Computed values

formula  symmetry  system  functional  remark  result
InAlPBi  P222₁  -  PBEsol  -  incompressibility 53 GPa
Ir₃PtAl₄  Pmmm  -  PBEsol  -  elastic Debye temperature θ_D 403.0 K
BeCu₂SiS₄  I4̄2m  -  PET-OMAD-S (machine-learned potential)  -  G_VRH 44.25 GPa; VRH Young's modulus 114.6 GPa; stiffness matrix element C11 127.6 GPa; stiffness matrix element C12 71.73 GPa; stiffness matrix element C13 75.75 GPa; stiffness matrix element C33 138.2 GPa
RbTlTeSe₄  Cm  -  LDA  -  volume 28.5 A^3/atom
Au₂AsPO₈  C2  +3.6% uniaxial strain along [010], other dimensions held  r²SCAN  without LO-TO splitting  highest-frequency Γ mode without LO–TO splitting 1029 1/cm
La₂NiZn  Amm2  +3% biaxial strain in the (001) plane  HSE06  without LO-TO splitting  highest-frequency Γ mode without LO–TO splitting 160 1/cm
Mg₃Mn₂HgSe₆  P3m1  -  PBEsol+DMFT  not the ground state  largest screened d-shell local moment in the paramagnetic phase 4.834 μB; instantaneous d-shell moment (maximum over sites) 4.851 μB
TiNbSn₂As₂  P4mm  -  PBEsol  -  stiffness matrix element C33 239.7 GPa; stiffness matrix element C44 42.94 GPa; ν_H 0.277; longitudinal wave velocity of the polycrystalline aggregate 5.100 km s⁻¹; transverse elastic wave velocity in the polycrystal 2.832 km s⁻¹; elastic Debye temperature θ_D 349.5 K
NaS  P6̄m2  -  GLLB-SC  -  calculated bandgap energy 2.00 eV
BiTeF  P63mc  -  r²SCAN  -  static ε_r 40.4
RbAgCaH₄  I4mm  on the lattice of RbKCaH4  r²SCAN  -  mean distance to the closest neighbouring atom 2.141 Å; mean distance d_avg of the 9 nearest atoms from the Ag site 3.293 Å
W₄RhAl₅  P4/m  on the lattice of Ru4RhAl5  SG4  -  density of states within about 0.2 eV of the Fermi energy 0.575 states/eV per atom
NiAs-type BaO  P6₃/mmc  -  mBEEF  -  volume 20.7 A^3/atom
BaSn2  Pnma  -  HSE06  doubtful  calculated direct band gap 0.704 eV
AcLuS3  Cmcm  -  r²SCAN+rVV10  -  E_form -2.56 eV per atom
Mg₂AlNbO₆  Fm3̄m  -  PBEsol  without LO-TO splitting  highest-frequency Γ mode without LO–TO splitting 941 1/cm
CrN  P6̄2m  -  HSE06  -  calculated bandgap energy 0.00 eV
La6Cu2SiGeSe14  P3  -3.6% uniaxial strain along [1-100], other dimensions held  r²SCAN0  -  calculated direct band gap 3.383 eV
Co4CdInGe4  C2/m  -  HSE06  -  density of states within about 0.4 eV of the Fermi energy 0.409 states/eV per atom
CdSnSSe  R3̄m  on the lattice of PbSnSSe  r²SCAN  -  calculated direct band gap 0.835 eV
Au2AgCu2Sn  P-4m2  -  HSE06  -  calculated bandgap energy 0.00 eV
IrZn₂Ge  P6₃/mmc  -  OFR2  -  E_form -0.24 eV per atom
Sb₂S₅  Fdd2  -  PBEsol  -  transverse elastic wave velocity in the polycrystal 1.022 km s⁻¹; elastic Debye temperature θ_D 103.0 K
B₂SiGe₃P₂  C2  -  MACE-MPA-0 (machine-learned potential)  -  E_form 0.01 eV per atom